Simulation summary

At the optB88-vdW level, SrBa2Te3 (P-3m1) shows a hole mass (harmonic mean over directions) of 0.362 m_e. According to r²SCAN+D3(BJ), ordered Ga0.875Al0.125S (P3m1) (biaxial ε_∥ = -1%, (0001) plane) has a hole mass (harmonic mean over directions) of 0.628 m_e, an energy relative to the unstrained cell of 2.077 meV/atom and a mean in-plane stress, positive in tension of -1.571 GPa. According to r2SCAN meta-GGA, Mg4HgS4Te (Cm) has a hole mass (harmonic mean over directions) of 0.530 m_e. At the r2SCAN meta-GGA level, Pb2ZnS3 (I4/mmm) shows a hole mass (harmonic mean over directions) of 0.494 m_e. At the SG4 level, Zn4SeTe2S (Cm) (-0.8% uniaxial strain along [001]) shows a hole mass (harmonic mean over directions) of 0.268 m_e, an energy relative to the unstrained cell of 0.346 meV/atom and a uniaxial stress, positive in tension of -0.550 GPa. At the rev-vdW-DF2 level, ordered Mo0.25W0.75S2 (Imm2) (-1.5% strain along [100], no Poisson relaxation) shows a hole mass (harmonic mean over directions) of 0.741 m_e, an energy relative to the unstrained cell of 3.321 meV/atom and a uniaxial stress, positive in tension of -3.807 GPa. According to HSE06 hybrid DFT, Rb2CaSnTe4 (I-42m) (remark: doubtful) has a hole mass (harmonic mean over directions) of 1.153 m_e. According to rVV10, α-carbon tetrafluoride (C2/c) (remark: doubtful) has a hole mass (harmonic mean over directions) of 7.864 m_e. According to rVV10, Ge6H12N3OP (R3m) has a hole mass (harmonic mean over directions) of 4.436 m_e, a shear modulus (Hill average) of 5.73 GPa, a Young's modulus (Hill average) of 14.99 GPa, an elastic constant C11 of 19.14 GPa and an elastic constant C12 of 7.77 GPa. According to r²SCAN+D3(BJ), BaSbSe2F (P21/c) has a hole mass (harmonic mean over directions) of 2.119 m_e. At the mBJ level, Y5AgSe8 (I-4) (remark: doubtful) shows a hole mass (harmonic mean over directions) of 1.488 m_e. At the HSE06 hybrid DFT level, KNbO3 (potassium niobate) (Amm2) (+1.5% shear deformation between [001] and [100]) (remark: doubtful) shows a hole mass (harmonic mean over directions) of 1.526 m_e. At the MS0 level, FeNb2S6 (Cm) (+0.8% uniaxial strain along [010]) (remark: doubtful) shows a hole mass (harmonic mean over directions) of 1.853 m_e. At the mBEEF level, C15H30InN3O3S3 (P-1) (remark: doubtful) shows a hole mass (harmonic mean over directions) of 5.226 m_e. At the PBEsol+D3(BJ) level, C4H5F3O3 (P-1) (at 6 GPa) shows a hole mass (harmonic mean over directions) of 2.304 m_e. At the DFT-LDA level, MgSb4O8 (P-1) shows a hole mass (harmonic mean over directions) of 1.628 m_e.